Task: estimate the r²SCAN ΔSCF result for an In atom (with a share of the trapped electrons; neighbours O at 2.15 and 2.28 Å; nearest metal In at 3.42 Å; 3.87 Å from the defect) at an O vacancy holding one H (charge -1; as H on metal; the missing O was bonded to 1 Ga and 2 Zn; nearest metals Ga at 1.8 Å, Zn at 2.3 Å, Zn at 2.7 Å, In at 3.1 Å and Ga at 3.8 Å) in amorphous InGaZnO4 of low density (4.75 g/cm³) (remark: not checked against measurements; a learned potential made the glass; metals trap two of the electrons, and in HSE06 such forms are almost never as stable as charge +1; without the cell's charged background, about 0.2 eV higher per unit of positive charge).
Answer: EB(In 3d) − ⟨EB(In 3d, defect-free film)⟩ -0.33 eV